DFT results

Compound	Case	Functional	Remark	Forward intrinsic coercive field (maximum-slope estimate from the switching path) [MV/cm]	Intrinsic coercive field from max. dE/dP along the path, backward switching [MV/cm]
polar orthorhombic (Pca21) ZrO2 with uncompensated vacancies on 1.56% of the O sites	(111) film at 0% biaxial strain, Zr32O63 cell, uniform polarization reversal with oxygen crossing the cation planes, through Pbcm	r²SCAN	the same calculation in r2SCAN+rVV10 missed its lab check; real films switch at far lower fields	14.2	14.3
Hf-substituted wurtzite Al0.75Sc0.25N (cation-site fraction 6.25%) with compensating cation vacancies (cation-site fraction 2.08%)	uniform switching path through layered-hexagonal, (0001) film, ε_biax = 0%, one quasirandom Al32Sc12Hf3N48 cell	LDA	the same calculation in r2SCAN+rVV10 missed its lab check; real films switch at far lower fields	16.8	16.2
Pca2₁ ZrO2 with Si on 3.12% and Sn on 3.12% of the cation sites	σ = 0, Zr30SiSnO64 SQS (one configuration), homogeneous P reversal through Pbcm, O anions traversing the metal planes	PBEsol	the same calculation in r2SCAN+rVV10 missed its lab check; real films switch at far lower fields	16.1	17.0
Hf-substituted wurtzite AlN (cation-site fraction 6.25%) with compensating cation vacancies (cation-site fraction 2.08%)	uniform switching path through layered-hexagonal, (0001) film, ε_biax = +2%, one quasirandom Al44Hf3N48 cell	PBEsol	the same calculation in r2SCAN+rVV10 missed its lab check; real films switch at far lower fields	18.5	18.6
Pca2₁ Hf0.5Zr0.5O2 with Ba on 3.12% and W on 3.12% of the cation sites	σ = 0, Hf15Zr15BaWO64 SQS (one configuration), homogeneous P reversal through Pbcm, O anions traversing the metal planes	r2SCAN+rVV10	this method missed its lab check; real films switch at far lower fields	15.2	17.2
Pca2₁ Hf0.5Zr0.5O2 with Sr on 6.25% and Nb on 12.5% of the cation sites	unstressed, one Hf13Zr13Nb4Sr2O64 SQS, uniform polarization inversion, polar → tetragonal → reversed polar	PBEsol	the same calculation in r2SCAN+rVV10 missed its lab check; probably an upper bound; real films switch at far lower fields	8.2	12.2
Pca2₁ ZrO2 with 6.25% Y on cation sites and 3.12% H on anion sites	unstressed, one Zr30Y2O62H2 SQS, uniform polarization inversion, polar → tetragonal → reversed polar	PBEsol	the same calculation in r2SCAN+rVV10 missed its lab check; real films switch at far lower fields	8.5	7.5
beryllium- and silicon-codoped wurtzite GaN, with 12.5% and 12.5% of cation sites occupied, respectively	zero stress, single Ga36Be6Si6N48 SQS, homogeneous polarization switching via the nonpolar h-BN-like phase	PBEsol	the same calculation in r2SCAN+rVV10 missed its lab check; real films switch at far lower fields	36.7	36.9